Calculations on a free-standing (210) film of 8 cation layers cut from antipolar orthorhombic (Pbca) HfO2 (indexed on a 10.0 × 5.2 × 5.0 Å cell, with 6 H2O taken up on each face per 73 Å² cell) with r2SCAN on r2SCAN+rVV10 geometries (remark: not checked against measurements) yield an excess energy over the bulk monoclinic (P21/c) polymorph and free H2O molecules at 0 K of -52.8 meV per cation and a parent-crystal ΔE vs. bulk monoclinic (P21/c) of 44.1 meV per cation.
Calculations on crystalline GaAlAs2 (P-4m2) with 3.4×10²⁰ cm⁻³ of Te impurities at 1.56% As-site occupancy (ordered alloy, periodic array of neutral dopants, at the undoped r2SCAN lattice) with r2SCAN (remark: the same calculation in HSE06 missed its lab check) yield a change in optical m* on switching on spin-orbit coupling for the pristine host in the rigid-band approximation (RBA) at the same n-type carrier density of 0.0 %.